Computed values

trigonal Cs2SnSb2S6 (P-3) / r2SCAN+rVV10 / V/N 30.1 Å³/atom
triclinic SrLa2Mg3Sb2O12 (P1) / r2SCANh / formation enthalpy -2.77 eV per atom
InAsTe (Pnma) / rev-vdW-DF2 / theoretical electronic band gap 0.23 eV
hexagonal ordered GaTe0.25Se0.75 (P63mc) / HSE06 hybrid DFT (remark: or more) / HSE06 hole effective mass along the heaviest direction 50 m₀